MS2 predicts that GaRu2SiY (space group I4mm) has a mean atomic volume of 17.2 Å^3/atom.